O₈Si₂SnZr [Amm2], P = 1.5 GPa / PBEsol / conduction-band effective mass: 0.35 mₑ
Al₄MgO₈Sn [C2/m] / PBEsol / conduction-band effective mass: 0.64 mₑ
Ga2Al4SbAs5 [P3m1] / r²SCAN / conduction-band effective mass: 0.11 mₑ
AgLiS₂ [Pnnm] / PBEsol / conduction-band effective mass: 0.46 mₑ
HfZrO4 [Pc], +2% biaxial strain in the (010) plane, other dimensions held / PBE / conduction-band effective mass: 1.95 mₑ
21R-silicon carbide [R3m], +0.5% isotropic strain within the (11-20) plane / PBE+D3 (remark: doubtful) / conduction-band effective mass: 0.52 mₑ [experimental value: unstrained SiC (α, wurtzite, P63mc): electron mass = 0.6 m_e]
HgSe₆Zn₅ [Pm], (001) biaxial strain, ε∥ = +2%, ε⊥ = 0 / r²SCAN / conduction-band effective mass: 0.09 mₑ
ordered Sn₀.₅Ge₀.₅Se₁.₂₅S₀.₇₅, freestanding sheet, ε_biax = -2.4% in plane / PBEsol (remark: doubtful: the gap is so narrow that the bands may be inverted) / conduction-band effective mass: 0.37 mₑ
CsF₄Sc [I-4m2] / LDA / conduction-band effective mass: 2.57 mₑ
ordered W₀.₅Mo₀.₅SSe [P3m1], (0001) biaxial strain, ε∥ = -3.6%, ε⊥ = 0 / optB88-vdW (remark: doubtful: the gap is so narrow that the bands may be inverted) / conduction-band effective mass: 0.61 mₑ
ordered Hf₀.₅Ti₀.₅O₂ [P-4m2], P = 3 GPa / LDA (remark: doubtful) / conduction-band effective mass: 0.94 mₑ
Ruddlesden-Popper strontium orthotitanate [I4/mmm], P = 4 GPa / PBEsol (remark: doubtful) / conduction-band effective mass: 0.57 mₑ
MnO₆SnTi₂ [R3], (0001) biaxial strain, ε∥ = +1.5%, ε⊥ = 0 / PBEsol (remark: doubtful: the k-points may have missed a band edge, or a crossing of bands) / conduction-band effective mass: 2.90 mₑ
cubic cesium antimonide [Fm-3m], P = 1 GPa / PBEsol / conduction-band effective mass: 0.38 mₑ
GeN₄Si₂ [Pm], uniaxial [001] strain of -1% / PBE / conduction-band effective mass: 0.41 mₑ
goethite (HFeO2) [Pnma], +2% biaxial strain in the (010) plane / PBEsol+U (remark: doubtful) / conduction-band effective mass: 2.91 mₑ
1T-hafnium disulfide, +1.5% isotropic strain within the (0001) plane / PBE / conduction-band effective mass: 0.63 mₑ
BiCl₆LiRb₂ [P4/mmm] / PBE / conduction-band effective mass: 0.24 mₑ
O₈PbSi₂Sn [Imm2] / mBJ / conduction-band effective mass: 0.32 mₑ
BIn₃N₄ [P3m1] / LDA (remark: doubtful: the gap is so narrow that the bands may be inverted) / conduction-band effective mass: 0.06 mₑ
Ba₃HfO₉Ti₂ [Amm2] / SCAN / conduction-band effective mass: 0.95 mₑ
NaBiTi₂O₆ (bismuth sodium titanate) [R3], P = 4 GPa / LDA (remark: doubtful) / conduction-band effective mass: 1.15 mₑ
GeSnSi4N8 [P1] / GFN1-xTB (tight binding) / conduction-band effective mass: 0.77 mₑ
NbO₅V [Cm], -3.6% isotropic strain within the (001) plane / r²SCAN / conduction-band effective mass: 2.03 mₑ